monoclinic LiCuSb₂S₄ in P2₁/m / r²SCAN+rVV10 / density 4.33 g/cm³ / energy above competing phases 7 meV/atom / cohesive energy 3.51 eV/atom
rhombohedral Lu₂SiI₂ in R3̄m / r²SCAN with spin-orbit coupling / inversion energy by r2SCAN (negative if inverted) 0.68 eV
monoclinic NaHfF₅ in C2/c / DFT (r2SCAN) / energy of formation -3.7 eV per atom
tetragonal Sc₂Zr₅Cd₉ in P4/mmm / DFT (r2SCAN) / largest atomic moment 0.29 μB / magnetisation 0.04 T / size of the spin polarisation at Fermi level 21 % / lead of parallel spins over the best other order 7 meV per magnetic atom
tetragonal BaTl₂Pb₂ in I4/mmm / DFT (r2SCAN) / width of the hyperbolic range of photon energy 0.00 eV / chroma C* 5 / lightness L* 79 / redness a* 2 / yellowness b* -5 / least plasma energy over polarisations 3.49 eV
Zn3GaRhO6 in R3m / Boltzmann equation in r²SCAN / mean lattice thermal conductivity in r2SCAN at 300 K 28.74 W/(m K)
monoclinic Na₄BiInO₆ in C2 / DD-r²SCANH with spin-orbit coupling / excess of the least direct gap over the band gap by DD-r2SCANH 0.10 eV
Li2NiMnO4 in P2/c / r²SCAN+U / volume 9 Å³ per atom